First-principles data

r2SCAN run on tetragonal AlPd4La2Ge3 (P-4m2) finished: closest Pd–Ge contact distance = 2.51 Å, closest Pd–Al contact distance = 2.54 Å, closest La–Ge contact distance = 3.31 Å
r2SCAN run on hexagonal Zn5Ce (P6/mmm) finished: minimum Zn–Zn interatomic distance = 2.61 Å, closest Ce–Zn contact distance = 3.10 Å
r²SCAN+rVV10 run on C16H12F3N3O3S (P-1) finished: closest H–N contact distance = 1.02 Å, closest C–H contact distance = 1.08 Å, closest C–N contact distance = 1.33 Å, closest C–F contact distance = 1.34 Å, closest O–S contact distance = 1.45 Å
r2SCAN run on rhombohedral Al6Ga12Mg (R-3m) finished: minimum Ga–Ga interatomic distance = 2.65 Å, closest Ga–Al contact distance = 2.68 Å, closest Mg–Ga contact distance = 2.84 Å
r2SCAN run on Sc3NbCo4 (I4/mmm) finished: closest Nb–Co contact distance = 2.66 Å, closest Sc–Co contact distance = 2.66 Å
r2SCAN run on orthorhombic BeNa2Se2 (Ibam) finished: closest Be–Se contact distance = 2.27 Å, closest Na–Se contact distance = 2.93 Å
r²SCAN+U run on MnNpF6 (Fm-3m) finished: closest Mn–F contact distance = 2.10 Å, closest Np–F contact distance = 2.17 Å
r2SCAN run on tetragonal ordered SrPt2Ga0.5Al1.5 (P-4m2) finished: closest Pt–Al contact distance = 2.52 Å, closest Pt–Ga contact distance = 2.57 Å, closest Sr–Pt contact distance = 3.32 Å